First-principles data

At the r2SCAN+rVV10 level, the (105) surface of Tb3As2S (Immm) shows a specific surface energy of 1.13 J/m². At the r²SCAN level, PV2(210) surface (Pnma) shows a specific surface energy of 1.87 J/m². At the r²SCAN level, BCo2(312) surface (I4/mcm) shows a specific surface energy of 2.78 J/m². At the r2SCAN+rVV10 level, zinc blende GaP(110) surface shows a specific surface energy of 1.06 J/m². As measured, the (110) surface of GaP (F-43m) has a surface energy of 1.9 J/m² (zinc-blende, (110) face).